regular Si-Si bond with added NH near the interface of SiO2 on Si(001), 0.2 Å into the amorphous SiO2 from interface 2; HSE (remark: one site in one model; shallow levels aren't counted; a lower structure may be missing); stable charge across the gap of Si 0.00 e
an N dangling bond (backed by two Si) with added H near the interface of Si3N4 on Si(001), 3.3 Å into the amorphous Si3N4 from interface 2; HISS (remark: one site in one model; shallow levels aren't counted; a lower structure may be missing); stable charge across the gap of Si 0.00 e
vacant O site near the interface of the HfO$_{2}$/SiO$_{2}$ stack on the (001) face of Si, 0.4 Å into the amorphous SiO2 from interface 3, the second interface of SiO2 with HfO2, at a site bonded to 2 Hf + 1 Si; HSE (remark: one site in one model; shallow levels aren't counted); stable charge across the gap of Si 0.00 e